r²SCAN predicts that Zn2GeS4 (space group I-4, #82) has an E_form of -0.7 eV/atom.

HSE06 predicts that CaBi2O(BO3)2 (space group Pnma) has an E_form of -2.1 eV/atom.

HSE06+D3 predicts that CdInSbTe (space group R3m, #160) has an E_form of -0.3 eV/atom.

r²SCAN gives ordered MgSe0.5S0.5 (space group R-3m, #166) an E_form of -1.6 eV/atom.

r2SCAN+rVV10 predicts that InSn2I5 (space group I4/mcm, #140) has an E_form of -0.5 eV/atom.

r²SCAN predicts that Y2CoSn6 (space group Cmmm) has an E_form of -0.4 eV/atom.

r²SCAN gives CoBe3 (space group I4/mmm, #139) an E_form of -0.2 eV/atom.

r2SCAN+U gives Na4CrO5 (space group I4, #79) an E_form of -1.8 eV/atom.

r²SCAN predicts that ScVSi (space group P4/nmm, #129) has an E_form of -0.7 eV/atom.

r²SCAN predicts that BaCu2Sb2 (space group P4/nmm, #129) has an E_form of -0.5 eV/atom.

r²SCAN predicts that Ca2Os3B5 (space group C2, #5) has an E_form of -0.4 eV/atom.

r²SCAN predicts that Ca2Pd2Ag (space group Immm) has an E_form of -0.6 eV/atom.

r²SCAN gives LuBi2O4Br (space group P4/mmm, #123) an E_form of -2.1 eV/atom.

r²SCAN gives ZrPd5Te (space group P4/mmm, #123) an E_form of -0.6 eV/atom.

r²SCAN predicts that zirconium(IV) oxide (ZrO2) (space group Pbcn, #60) has an E_form of -3.7 eV/atom. As measured, ZrO2 (baddeleyite, P21/c) has a formation enthalpy of -258.2 kcal/mol.

r2SCAN+U predicts that TaMoO5 (space group C2/c, #15) has an E_form of -2.5 eV/atom.